Computed values

[PBEsol] anti-CdI2-type Ti2O, uniaxial strain ∥ [1-100]: -2%: volume per atom = 12 A^3/atom
[LDA] PdRb2Cl3Br (Amm2): largest normal-mode wavenumber at the simulation cell's Brillouin-zone center = 344.1 cm^-1
[MS1] CaPbTe2 (R-3m): computed minimum direct band gap = 1.724 eV
[LDA] TiZrAs (I4/mmm): density of states within about 0.4 eV of the Fermi energy = 0.641 states/eV per atom
[r2SCAN] MgCd3SeTe3 (Pmm2), -2% uniaxial strain along [010] (remark: without LO-TO splitting): highest-frequency Γ mode without LO–TO splitting = 273 cm^-1
[GW (G₀W₀@r²SCAN)] BiLaNa2TeS3 (Pm): computed energy gap = 2.8 eV
[PBEsol] Ir6TiHfSc4 (C2/m), under biaxial strain of +1% in the (100) plane, other dimensions fixed (remark: without LO-TO splitting): highest-frequency Γ mode without LO–TO splitting = 287 cm^-1
[HSE06] Cd4SnSe5 (I-4): lattice parameter a = 9.884 angstrom, cell length c = 6.289 angstrom, density = 5.207 g/cm^3, mean nearest-neighbor separation = 2.691 angstrom
[r²SCAN+D3(BJ)] NbBSe (R-3m): lattice parameter a = 3.238 angstrom, cell length c = 29.66 angstrom, density = 6.758 g/cm^3, mean nearest-neighbor separation = 2.294 angstrom, d_min(Nb–first shell) = 2.428 angstrom, distance from niobium to the furthest atom in its first coordination sphere = 2.586 angstrom
[N12] GaScAl (P6_3/mmc): density of states within about 0.2 eV of the Fermi energy = 0.783 states/eV per atom
[r2SCAN] NbAg3O4 (Imm2) (remark: doubtful: it relaxed to a cell whose proportions differ from the given one's by over 8%): lowest zone-centre optic mode frequency (negative when imaginary) = -137.7 cm^-1
[DD-r²SCANH] BeNaP (P6_3/mmc): computed energy gap = 2.5 eV
[SG4] AlAgTe2 (P-4m2): bulk modulus K = 50 GPa
[HSE06] Ga2InScN4 (Cm), cell parameters taken from ScInAl2N4: computed energy gap = 2.7 eV
[HSE06] AlNi2Y2 (Immm), cell parameters taken from Er2Ni2Al: density of states within about 0.2 eV of the Fermi energy = 0.466 states/eV per atom
[PBEsol] Ta2MoVC4 (Pmm2) (remark: without LO-TO splitting): highest-frequency Γ mode without LO–TO splitting = 724 cm^-1
[PBEsol] Co4W2NbZrTa4 (Amm2), -0.75% (001) biaxial strain: lowest zone-centre optic mode frequency (negative when imaginary) = 89.60 cm^-1
[LDA] PtCuCaSi2 (I-4m2), under biaxial strain of +2.4% in the (001) plane, other dimensions fixed: density of states within about 0.2 eV of the Fermi energy = 0.452 states/eV per atom
[TM] Hf2SnSiO8 (Immm): volume per atom = 11 A^3/atom
[MACE-MPA-0 (machine-learned potential)] NbTi2Zr3N6 (P3m1): volume per atom = 11 A^3/atom
[PBEsol] SrPbO2 (Pmmn) (remark: doubtful: two programs disagree under PBEsol): directionally averaged hole effective mass (harmonic mean) = 1.357 m_e
[r2SCAN] SnHf2Sb3 (P-4m2): volume per atom = 24 A^3/atom
[LDA] BaCaIn2N2 (Imma): density of states within about 0.4 eV of the Fermi energy = 0.192 states/eV per atom
[r2SCAN] Mg3BN3 (P4/mmm): lattice parameter a = 3.077 angstrom, cell length c = 7.846 angstrom, density = 2.810 g/cm^3, mean nearest-neighbor separation = 1.749 angstrom, d_min(N–first shell) = 1.340 angstrom, distance from nitrogen to the furthest atom in its first coordination sphere = 2.176 angstrom [experiment: Mg3BN3 (tetragonal, high-pressure phase): density = 2.75 g/cm³]